Compound & Symmetry & Case & Theory & Calculated band gap [eV] \\
\hline
trigonal Hf$_2$TaS$_2$Se$_4$ & P3m1 & - & hybrid DFT (HSE06) & 0.00 \\
ZrAl4GeS10 & #38 & -0.5% biaxial strain parallel to (100) & hybrid DFT (HSE06) & 1.40 \\